{"compound": "gaseous Te(NH2)(NHtBu)⁺", "system": "doublet, cation of: amido(tert-butylamido)tellurium", "method": "ωB97X-D3(BJ)", "remark": "the ion is at best metastable", "shortest Te-N distance (center to ligand) [Å]": 1.939, "longest Te-N distance (center to ligand) [Å]": 1.960, "N-Te-N angle [degrees]": 92}